Simulation summary

[ωB97X-D3(BJ)] gaseous Se(OEt), name: ethoxoselenium: interatomic distance d(Se-O) = 1.759 Å
[PBE0-D3(BJ)] gaseous Se(OMe)2: Se-O internuclear separation (center-ligand) = 1.778 Å, intrinsic atomic orbital partial charge on the central selenium = 0.67 e, Bader charge of the central Se atom = 0.97 e
[ωB97X-D3(BJ)] gaseous SeO3, name: selenium trioxide: Se(center)–O(ligand) distance = 1.584 Å, O-Se-O bond angle = 120 degrees